Simulation summary

Compound; Space group; Method; MLIP-relaxed volume (no DFT relaxation) [Å³ per atom]; Formation energy from a machine-learning potential on its own relaxed structure without DFT relaxation [eV/atom]; MLIP energy above competing phases (MLIP-relaxed structure, no DFT relaxation) [meV/atom]
triclinic AuSbO3; P-1; a learned potential, on a structure that the potential relaxed and DFT didn't; 12.56; -0.903; 166
La2Cu3O6; C2/m; a learned potential, on a structure that the potential relaxed and DFT didn't; 12.74; -2.086; 54